PBEsol (partly with r²SCAN force constants) + T-matrix and Boltzmann transport predicts that the Zn_C defect in 4H-silicon carbide [P6_3mc, hexagonal] (4H crystal, h site of the C sublattice, uncharged defects, spin 2S = 2, n_def = 1×10²⁰ cm⁻³, mean over all directions) (remark: the same calculation in r2SCAN missed its lab check; leaves out scattering by the defect's spin or reorientation; may not be converged in the phonon mesh; from a small supercell, whose images affect the defect strongly; sensitive to a small gap between the defect's levels) has a lattice thermal conductivity at 300 K (free paths limited by boundaries to 20 nm) of 21.1 W/(m K), a lattice thermal conductivity at 300 K (free paths limited by boundaries to 100 nm) of 38.3 W/(m K) and a lattice thermal conductivity at 300 K (free paths limited by boundaries to 1000 nm) of 57.0 W/(m K).

r²SCAN + T-matrix and Boltzmann transport predicts that the H_As defect in zinc-blende boron arsenide (q = -1, spin 1/2, with off-center relaxation of H, defects at 1×10²⁶ m⁻³, phonon-electron scattering omitted) (remark: this method missed its lab check on dopants that give free carriers; leaves out scattering by the defect's spin or reorientation) has a lattice thermal conductivity at 300 K (free paths limited by boundaries to 20 nm) of 16.1 W/(m K), a lattice thermal conductivity at 300 K (free paths limited by boundaries to 100 nm) of 35.0 W/(m K) and a lattice thermal conductivity at 300 K (free paths limited by boundaries to 1000 nm) of 57.9 W/(m K).

r²SCAN + T-matrix and Boltzmann transport gives the N_Ge defect in zinc-blende GeSi (ordered model, charge state 0, 1 unpaired spin, off-center N after relaxation, defect density 1e20 cm^-3) (remark: this method missed its lab check; leaves out scattering by the defect's spin or reorientation; the real, disordered material conducts heat much less well) a lattice thermal conductivity at 300 K (with only the defect's mass change) of 85.3 W/(m K) and a lattice thermal conductivity at 300 K (with only the defect's force-constant change) of 46.1 W/(m K).

PBEsol (partly with r²SCAN force constants) + T-matrix and Boltzmann transport gives O on C's site in C [Fd-3m] (charge -2, no free-carrier scattering, 1e20 defects/cm³) (remark: the same calculation in r2SCAN missed its lab check on dopants that give free carriers; from a small supercell, whose images affect the defect strongly) a lattice thermal conductivity at 300 K (with only the defect's mass change) of 1990 W/(m K) and a lattice thermal conductivity at 300 K (with only the defect's force-constant change) of 706 W/(m K).

r²SCAN + T-matrix and Boltzmann transport gives interstitial Na in alpha-Al2O3 [R-3c] (charge +1, no free-carrier scattering, 1e20 defects/cm³, averaged over directions) (remark: this method missed its lab check on dopants that give free carriers; the defect's scattering is probably a little low) a lattice thermal conductivity at 300 K (with only the defect's force-constant change, as if it had no mass) of 34.3 W/(m K).

HSE06 (partly with r²SCAN force constants) + T-matrix and Boltzmann transport gives Nb on Si's site in diamond cubic Si [Fd-3m] (charge -1, 2 unpaired electrons, no free-carrier scattering) (remark: the same calculation in r2SCAN missed its lab check on dopants that give free carriers; leaves out scattering by the defect's spin or reorientation; rough, as it's largely extrapolated to long waves; from a small supercell, whose images affect the defect strongly) a lattice thermal conductivity at 300 K (1e21 defects/cm³) of 24.5 W/(m K).

PBEsol (partly with r²SCAN force constants) + T-matrix and Boltzmann transport gives the Li_Ga defect in β-gallium(III) oxide (tetrahedrally coordinated Ga site, q = -2, without scattering by free carriers, orientation-averaged) (remark: the same calculation in r2SCAN missed its lab check on dopants that give free carriers; the defect's scattering is probably a little low; the change in the bonds probably reaches beyond the atoms calculated) a lattice thermal conductivity at 300 K (1e17 defects/cm³) of 17.0 W/(m K), a lattice thermal conductivity at 300 K (1e18 defects/cm³) of 16.9 W/(m K), a lattice thermal conductivity at 300 K (1e19 defects/cm³) of 16.7 W/(m K), a lattice thermal conductivity at 300 K (1e20 defects/cm³) of 15.0 W/(m K) and a lattice thermal conductivity at 300 K (1e21 defects/cm³) of 9.19 W/(m K).

r²SCAN + T-matrix and Boltzmann transport gives the H_As defect in cubic gallium(III) arsenide (relaxed off-site H, interstitial–vacancy-like configuration, defect charge -2, excluding scattering by free electrons and holes) (remark: this method missed its lab check on dopants that give free carriers; the defect's scattering is probably a little low; may not be converged in the phonon mesh; rough, as an atom is too loosely held to be harmonic) a lattice thermal conductivity at 300 K (1e17 defects/cm³) of 42.2 W/(m K), a lattice thermal conductivity at 300 K (1e18 defects/cm³) of 39.4 W/(m K), a lattice thermal conductivity at 300 K (1e19 defects/cm³) of 28.1 W/(m K) and a lattice thermal conductivity at 300 K (1e20 defects/cm³) of 10.5 W/(m K).

PBEsol (partly with r²SCAN force constants) + T-matrix and Boltzmann transport predicts that the Sb_B defect in zinc-blende boron phosphide [F-43m, cubic] (electrically neutral) (remark: the same calculation in r2SCAN missed its lab check; rough, as its electronic state depends on the k-points) has a lattice thermal conductivity at 300 K (1e17 defects/cm³) of 491 W/(m K), a lattice thermal conductivity at 300 K (1e18 defects/cm³) of 464 W/(m K), a lattice thermal conductivity at 300 K (1e19 defects/cm³) of 343 W/(m K) and a lattice thermal conductivity at 300 K (1e20 defects/cm³) of 128 W/(m K).

PBEsol (partly with r²SCAN force constants) + T-matrix and Boltzmann transport gives the Y_In defect in ZnInGaO4 (indium gallium zinc oxide) [R3m, rhombohedral] (ordered structural model, uncharged defect, orientation-averaged) (remark: the same calculation in r2SCAN missed its lab check; the real, disordered material conducts heat much less well) a lattice thermal conductivity at 300 K (1e17 defects/cm³) of 23.2 W/(m K), a lattice thermal conductivity at 300 K (1e18 defects/cm³) of 23.2 W/(m K), a lattice thermal conductivity at 300 K (1e19 defects/cm³) of 23.2 W/(m K), a lattice thermal conductivity at 300 K (1e20 defects/cm³) of 22.6 W/(m K) and a lattice thermal conductivity at 300 K (1e21 defects/cm³) of 19.3 W/(m K).

PBEsol (partly with r²SCAN force constants) + T-matrix and Boltzmann transport predicts that the C_Si defect in beta-silicon nitride (q = -2, C relaxed off-site, no electron–phonon scattering, defect density 1e20 cm⁻³, isotropic average) (remark: the same calculation in r2SCAN missed its lab check on dopants that give free carriers; the defect's scattering is probably a little low; this method makes the pure crystal's conductivity far too high) has a lattice thermal conductivity at 300 K (with only the defect's force-constant change) of 89.4 W/(m K).

r²SCAN + T-matrix and Boltzmann transport predicts that the Nb_Ga defect in wurtzite gallium(III) nitride [P6_3mc, hexagonal] (+2 charge state, excluding phonon scattering by free carriers, isotropic average) (remark: this method missed its lab check on dopants that give free carriers; the defect's scattering is probably a little low) has a lattice thermal conductivity at 300 K (1e17 defects/cm³) of 240 W/(m K), a lattice thermal conductivity at 300 K (1e18 defects/cm³) of 239 W/(m K), a lattice thermal conductivity at 300 K (1e19 defects/cm³) of 224 W/(m K), a lattice thermal conductivity at 300 K (1e20 defects/cm³) of 155 W/(m K) and a lattice thermal conductivity at 300 K (1e21 defects/cm³) of 65.3 W/(m K).